Calculated properties

r2SCAN predicts that As1 Eu1 I1 O2 (P21/m, #11) has an average Bader charge of Eu of 1.58 e, an average Bader charge of As of 1.69 e, an average Bader charge of O of -1.28 e and an average Bader charge of I of -0.72 e. r2SCAN gives strontium hexahydroxocuprate(II) (Sr2Cu(OH)6) (P21/c, #14) an electron effective mass me* along the b direction of 32 m0. r2SCAN gives O4 Pb1 Rb1 V1 (P21/m, #11) an effective hole mass along a direction 3° from the a axis of 1.3 m0, a hole effective mass along b of 3.5 m0 and a valence-band hole effective mass at an angle of 3° to the reciprocal axis c* of 16 m0. HSE06 predicts that K2TaNbO6 (P4mm) has a theoretical electronic band gap of 3.20 eV. In experiments on KTa0.5Nb0.5O3 (alloy), the band gap is 3.6 eV. r2SCAN predicts that In3 Mg2 Sc1 (P-1, #2) has a NN In–In separation of 3.03 Å, a Mg–In nearest-neighbor distance of 3.07 Å and a Sc–In nearest-neighbor distance of 3.07 Å. r2SCAN predicts that Ba5 Ca4 (I4/mmm, #139) has a net magnetization of 0.014 T and a spin polarisation at the Fermi level of 1 %. r2SCAN+rVV10 gives Cl4 Li1 Rb1 Sr1 (P21/m, #11) an electron effective mass me* along the b direction of 0.42 m0, an effective electron mass at 2° to the c direction of 0.43 m0 and an electron effective mass m* along a direction tilted 2° from the reciprocal axis a* of 0.54 m0. r2SCAN gives Mo4 Sc1 (I4/m, #87) a DOS(EF) of 0.82 per eV per atom. r2SCAN+rVV10 gives Ba1 Br6 K2 Rb3 (C2/m, #12) a 4p orbital population per Br atom (occupied states) of 5.8 and a centre of gravity of the occupied Br 4p states with respect to the Fermi energy of -6.03 eV. r2SCAN predicts that Ba2 P1 Pd6 Sn1 (R-3m, #166) has an atomic volume of 22.2 A^3/atom. r2SCAN predicts that Rh1 Zn3 (I4/mmm, #139) has a lightness (L*) of 76, a CIE a* of -1, a b* of 11 and a CIE 1976 a,b chroma of 11. r2SCAN+rVV10 gives NaBiTe2 (R-3m) an absolute value of eQV_zz/h at the bismuth nucleus of 28.8 MHz, a highest Bi NQR frequency of 4.81 MHz, a Vzz at the Te nucleus of -1.13 ×10²¹ V/m² and an EFG asymmetry parameter η at the Te site of 0.00.